Simulation summary

c-In2O3, O-site N next to O-site N, charge +2, spin 1, about C2 symmetry, nucleus: In with 5 O at 2.11 to 2.20 Å and 1 N at 2.47 Å, 2.47 Å from the atom with the most spin, mean of 2 alike by DD-PBE0 on HSE06 geometries (remark: the isotropic part lacks core polarization) → indium-115 isotropic HFC constant 63.4 MHz, anisotropic ¹¹⁵In hyperfine interaction constant b (A∥ = a + 2b) 9.38 MHz